Calculated properties

TaN(001)/amorphous HfO2/TaN(001), model's only Hf atom bonded to nine O in the amorphous HfO2 in a stack by PBEsol on r²SCAN geometries (remark: atoms' shifts narrowly missed their lab check; one small model of the interface; the shift's zero is unsure by a few tenths of an eV; the frozen core made Hf's shifts 21% too large in test molecules) → initial-state Hf 4f binding-energy shift (relative to the mean line 3 to 5.5 Å from the metal in the amorphous HfO2) 0.21 eV
amorphous HfO2 between Ti3AlC(001) electrodes, model's only Hf atom bonded to six O and one Al in the amorphous HfO2 in a stack by PBEsol on r²SCAN geometries (remark: atoms' shifts narrowly missed their lab check; one small model of the interface; the stack's own moments are left out; the shift's zero is unsure by a few tenths of an eV; the frozen core made Hf's shifts 21% too large in test molecules) → initial-state Hf 4f binding-energy shift (relative to the mean line 3 to 5.5 Å from the metal in the amorphous HfO2) -0.40 eV